Calculated properties

Q: What does HSE06 give for C2H6ClN5O4 (P-1)?
A: The calculated least direct gap is 5.76 eV and the calculated band gap with spin-orbit coupling is 5.69 eV.